Calculated properties

Q: What does DFT (PBEsol) give for MgZnO2 (P-4m2)?
A: The computed band gap is 1.81 eV.
In experiments on Mg0.5Zn0.5O (alloy), the band gap is 4.5 eV (film).

Task: estimate the DFT (PBE) result for InGa3N4 (P-43m).
Answer: formation energy -0.28 eV per atom

Task: estimate the DFT (PBE) result for RhNiAl2 (P4/mmm, no. 123).
Answer: formation energy -0.82 eV per atom

Task: estimate the GFN1-xTB (tight binding) result for NbPtSe4 (P2/m, no. 10).
Answer: volume 18.2 Å³ per atom